Simulation summary

We ran r²SCAN on ordered Ga0.25Al0.75 (#194) and found that its shear modulus is 23 GPa and its Young's modulus is 62 GPa.
We ran GGA-PBEsol on Be9O6N2 (#194) and found that its shear modulus is 160 GPa and its Young's modulus is 384 GPa.
We ran r2SCAN+U on γ′-V2O5 (Pnma) and found that its shear modulus is 21 GPa and its Young's modulus is 52 GPa.
When Cu5Te4 (#99) is calculated with r²SCAN, the shear modulus is 19 GPa and the Young's modulus is 50 GPa.